{"compound": "CH2CHCHCH adsorbate on Ru(10-11)", "method": "rev-vdW-DF2", "remark": "this method missed its lab check", "formation energy w.r.t. CH4(g) + H2(g) [eV]": 2.34}
{"compound": "amorphous WO3 with 4.1 OH/nm² (model of the native oxide on W)", "system": "reaction O-H* + Hf(NMe2)4 → O-Hf(NMe2)3* + HNMe2 (Hf(NMe2)4 = tetrakis(dimethylamido)hafnium) at a full inhibitor layer of (dimethylamino)trimethylsilane (bound by SiMe3(NMe2) + H* → SiC3H9* + C2H7N; 2.7 per nm²), less one molecule per cell,, lateral cell area 1.46 nm², under 10 Pa of gas", "method": "transition-state theory on rev-vdW-DF2//r²SCAN+rVV10", "remark": "not checked against measurements; from a constrained structure, not a true saddle; may be too low, as electrons probably enter the slab's coarsely sampled conduction band; one patch of a glass that a learned potential made; the top may be a constrained point on the way into the layer; with estimated vibrations", "Arrhenius activation energy referenced to the adsorbed state at 250 °C [eV]": 1.56, "base-10 logarithm of the unimolecular rate constant from the adsorbed state in s⁻¹ at 250 °C": -5.5, "lg(k_rev/s⁻¹), T = 250 °C": 6.2, "log10 of the reaction probability at 250 °C": -19.4}
{"compound": "reaction 5/2 [AlCl3]2(g) + TiF4(g) + 7/2 H2(g) → TiAl(s) + 4 AlCl2F(g) + 7 HCl(g)", "method": "CCSD(T) with measured sublimation enthalpies and rev-vdW-DF2's formation energy of the solid", "298 K reaction enthalpy [eV]": 9.59}
{"compound": "Si0.5Ge0.5(100)-(2×1), with one H on each dimer atom", "system": "etch step (*Ge)2(*SiH)GeH + Cl(g) → (*Ge)2(*SiH)Ge• + HCl(g) (Cl• taking H), 1.22 nm² cell", "method": "r²SCAN+rVV10", "remark": "not checked against measurements; one random arrangement of the alloy; without the halogen atom's spin-orbit coupling", "ΣE(isolated products) − ΣE(isolated reactants) [eV]": -1.40, "ΔE (separated reactants → adsorbed products) [eV]": -1.62}
{"compound": "AlCl3F adsorbate on RuAl(100), Al-terminated", "method": "rev-vdW-DF2", "shortest Al–Ru bond length between adsorbate and surface [Å]": 2.58, "d_min(Al_ads-Al_surf) [Å]": 2.73, "shortest Cl–Al bond length between adsorbate and surface [Å]": 2.34, "shortest F–Al bond length between adsorbate and surface [Å]": 1.85, "d_max(Al-Cl) within the adsorbate [Å]": 2.43, "Al–F bond length in the adsorbate [Å]": 1.88}
{"compound": "wurtzite AlN with Gd on 8.33% of the cation sites", "system": "stress-free, one quasi-random Al44Gd4N48 cell, single domain", "method": "PBEsol", "remark": "not checked against measurements", "C11 [GPa]": 331, "C12 [GPa]": 135, "C13 [GPa]": 114, "C33 [GPa]": 307, "C44 [GPa]": 98}
{"compound": "the gas-phase reaction GeH3I → GeH2I + H", "method": "ωB97M-V//PBE0-D3(BJ)", "DH_298 (bond dissociation enthalpy) [kJ/mol]": 336.4, "reaction free energy at 298 K and 1 bar [kJ/mol]": 299, "reaction free energy at 500 K and 1 bar [kJ/mol]": 273, "reaction free energy at 700 K and 1 bar [kJ/mol]": 246}
{"compound": "the intermediate in the aqueous cleavage of the Si-N bond of Si(NHSiH3)3-NH2 (a cluster model of silicon nitride) by water (helped by HF)", "system": "3 further explicit waters, etchant at 1 mol/L, associative path; at this point: adduct", "method": "B3LYP-D4/C-PCM", "Si-N bond distance (bond to the leaving group) [Å]": 2.081, "interatomic distance between Si and O in the new bond [Å]": 1.762, "angle of the new bond relative to the bond to the leaving group [degrees]": 177}
{"compound": "amorphous InGaZnO4 (cooled at 270 K/ps)", "system": "O atom (of those within 4 Å) whose 1s level changes most at an O vacancy holding one H (charge +1)", "method": "LAK ΔSCF on r²SCAN geometries", "remark": "not checked against measurements; a learned potential made the glass; without the cell's charged background, about 0.2 eV higher per unit of positive charge; some sites include a lasting rearrangement of the glass", "mean O 1s binding energy of 24 sites minus that of all O atoms in the defect-free film [eV]": 0.13, "O 1s BE shift vs. the defect-free film's O mean (lowest of 24 sites) [eV]": -0.74, "O 1s chemical shift with respect to the average O 1s binding energy in the defect-free film, highest of 24 sites [eV]": 0.74, "ΔBE(O 1s) vs. the defect-free film's O mean, avg. of the 3 sites bonded to 1 Ga + 2 Zn [eV]": -0.29, "ΔBE(O 1s) vs. the defect-free film's O mean, avg. of the 3 sites bonded to 2 In + 1 Ga [eV]": 0.36, "average O 1s binding energy shift of the 3 O atoms coordinated by 2 In, 1 Ga and 1 Zn, with respect to the O average in the defect-free film [eV]": 0.27}
{"compound": "an isolated pair of neutral Cr and Te atoms", "system": "lowest electronic state found, relative to the separate atoms", "method": "scalar-relativistic r²SCAN", "remark": "not checked against measurements", "two-body interaction energy at 0.7 Å separation [eV]": 632.3, "two-body interaction energy at 0.8 Å separation [eV]": 394.9, "two-body interaction energy at 0.9 Å separation [eV]": 257.9, "two-body interaction energy at 1 Å separation [eV]": 170.3, "two-body interaction energy at 1.1 Å separation [eV]": 111.7, "two-body interaction energy at 1.2 Å separation [eV]": 73.23}
{"compound": "α-cristobalite SiO2(101) (4.9 single silanols nm⁻²) following replacement of 0.6 OH nm⁻² by Cl", "system": "reaction OH(surface) + HCl(g) → Cl(surface) + H2O(g), in-plane supercell area: 1.63 nm2", "method": "rev-vdW-DF2//r²SCAN+rVV10", "remark": "not checked against measurements", "mean energy change of the reaction on going from zero to this coverage [eV]": 0.16}
{"compound": "Zn-Nb co-doped wurtzite GaN with 8.33% Zn and 4.17% Nb on the cation sites", "system": "zero pressure, one Ga42Zn4Nb2N48 SQS", "method": "r²SCAN+rVV10", "mean Bader net atomic charge on gallium [e]": 1.67, "mean Bader net atomic charge on zinc [e]": 1.12, "mean Bader net atomic charge on niobium [e]": 2.37, "mean Bader net atomic charge on nitrogen [e]": -1.65}